DFT results

Q: What does rev-vdW-DF2 give for the Hf(CH$_{2}$)/HfSi(210) adsorption system (Si-terminated surface, crystal axes chosen so that b < c < a)?
A: The shortest bond from adsorbate Hf to surface Si is 2.54 Å, the shortest bond from adsorbate Hf to surface Hf is 3.13 Å, the shortest bond from adsorbate C to surface Hf is 2.32 Å, the Hf-C bond length within the adsorbate is 2.08 Å and the longest C-H bond length within the adsorbate is 1.13 Å.